| Crystal | Space group | Case | Functional | Remark | Result |
|---|---|---|---|---|---|
| MgZrIrAl | F-43m | Ga substituting for Al, 25% Ga | optB88-vdW | - | calculated largest spacing between adjacent energy levels near the Fermi level 0.877 eV; calculated energy gap between occupied and unoccupied states 0.877 eV |
| MgPb4S5 | Immm | neutral vacant S site (Va_S) (site 3 of 3), 30-atom cell | r2SCAN | - | mean radial shift ⟨Δr⟩ of the defect's first neighbours (negative if inward) -0.113 Å; largest host-atom relaxation distance 0.226 Å |
| HgTe | P3221 | Pt substituting for Hg, 1 in 12 | HSE06 | doubtful: it includes the strain energy of another functional's geometry | substitution energy 0.50 eV |
| MnCo4Ni4 (100) | I4/mmm | 14.8 Å film | HSE12 | doubtful: it includes the strain energy of another functional's geometry | surface energy σ 1.98 J/m^2 |